Computed values

the gas-phase dissociative ionization e⁻ + TiCl3(hfac) → TiCl2(hfac) + Cl⁺ + 2 e⁻, hfac: hexafluoroacetylacetonato by ωB97M-V//ωB97X-D3(BJ) (remark: not checked against measurements) -> thermochemical onset at 0 K 15.84 eV
the gas-phase dissociative electron attachment e⁻ + Ru(vtms)(CO)3 → Ru(CO)3⁻ + SiMe3(vinyl), vtms: vinyltrimethylsilane by PBE0-D3(BJ)//ωB97X-D3(BJ) (remark: not checked against measurements) -> thermochemical onset at 0 K -0.07 eV
gas-phase ion-pair formation e⁻ + Fe(dmbd)(CO)3 → Fe(CO)3⁻ + dmbd⁺ + e⁻, dmbd: 2,3-dimethylbutadiene by ωB97M-V//ωB97X-D3(BJ) (remark: not checked against measurements; the double hybrid and the other functionals disagree; a ground state's spin is unsure) -> thermochemical onset at 0 K 9.45 eV
the gas-phase dissociative ionization e⁻ + Y(NEtMe)2(OH) → Y(NEtMe)2⁺ (rearranged) + OH + 2 e⁻ by r²SCAN-D4//ωB97X-D3(BJ) (remark: not checked against measurements) -> thermochemical onset at 0 K 10.07 eV